Computed values

Task: estimate the DFT-r2SCAN result for W3Ta intermetallic in P42/mmc (remark: without LO-TO splitting).
Answer: highest Γ-point phonon frequency 249 cm⁻¹

Q: What does PET-OMAD-S (machine-learned potential) give for half-Heusler YPtBi (remark: without LO-TO splitting)?
A: The highest Γ-point phonon frequency is 165 cm⁻¹.